With PET-OMat-S (machine-learned potential), we obtain for Sb substituting for Te (4-fold site) in AuInTe2 (space group P21) (1 in 16) a ΔE_sub of 0.71 eV. With r²SCAN, we obtain for Li3CeSb2 (space group P-3m1, #164) a mean atomic volume of 22.9 A^3/atom. With GGA-PBEsol, we obtain for a (110)-oriented slab of La8Zn (about 8 Å thick ({100} on the underlying cubic axes), with Ce for the outermost La) a workfunction of 2.99 eV. Calculations on BiSbOS2 (space group P4/nmm, #129) with r2SCAN+D3(BJ) yield an E_form of -0.77 eV atom⁻¹. Calculations on the (100) SrZn2GeSi surface (space group I4mm, #107) (8.7 Å film) with PET-OMAD-S (machine-learned potential) yield a surface energy γ of 0.83 J/m^2. Calculations on a free-standing 2D crystal of Nb3S4 (space group P-3m1, #164) (2 layers) with HSE03 yield a density of states within about 0.2 eV of the Fermi energy of 0.264 states/eV per atom. Calculations on neutral Sb on the In site (site 4 of 4) in In4Ga3As6Sb (space group R3m, #160) (42-atom cell, from the pure elements) with HSE (remark: doubtful: it includes the strain energy of another functional's geometry) yield a formation energy of 2.22 eV. With SCAN, we obtain for the (11-20) Ca2TeCl2 surface (space group P-3m1, #164) (9.0 Å film) an ionization energy of 4.94 eV. With r²SCAN, we obtain for the (110) Hf3ZrPd2 surface (space group P4mm, #99) (6.9 Å film) a workfunction of 3.86 eV. Calculations on a neutral missing Zn atom (site 2 of 3) in Pd4AuZn5 (space group P4/mmm, #123) (40-atom cell) with r2SCAN+rVV10 yield a density of states within about 0.4 eV of the Fermi energy of 0.247 states/eV per atom. With HSE, we obtain for a (111) slab of dinickel silicide (Ni2Si) (space group Fm-3m, #225) (9.1 Å film) (remark: doubtful: it includes the strain energy of another functional's geometry) a surface energy γ of 1.28 J/m^2. Calculations on the (100) IrPt surface (space group P4/nmm, #129) (5.5 Å film) with HSE yield a density of states within about 0.2 eV of the Fermi energy of 0.725 states/eV per atom. With r²SCAN, we obtain for the (110) surface of HfZr2TiN4 (space group P4mm) (4.5 Å film) a workfunction of 2.65 eV. Calculations on a P atom occupying a Te lattice site in MoSTe (space group Pnma, #62) (1 in 8) with HSE06+D3(BJ) yield a calculated maximum gap around the Fermi energy of 0.422 eV and a calculated energy of the lowest unoccupied state relative to the highest occupied state of 0.000 eV. With optB88-vdW, we obtain for neutral Co on the Ni site (next to 8 Al, 2 Co and 4 Rh) in Rh3CoNi3Al7 (space group P1, #1) (28-atom cell, from the pure elements) (remark: doubtful: it includes the strain energy of another functional's geometry) a formation energy of -0.09 eV. With r²SCAN, we obtain for a Ba atom occupying an Y lattice site in AlB2-type yttrium diboride (1 in 8) a lattice parameter a of 3.314 Å, a unit-cell edge length c of 3.979 Å, a mean dopant-site bond length (CN = 12) of 2.868 Å and a lattice volume change on a per-atom basis of 3.834 %.